C(O)CHCH₂CHCHCHCHCH ring adsorbed on Rh(100) / RPBE//rev-vdW-DF2 (remark: the same calculation in rev-vdW-DF2 missed its lab check) / ΔE_f (vs. H₂O(g), CH₄(g), H₂(g)): 9.79 eV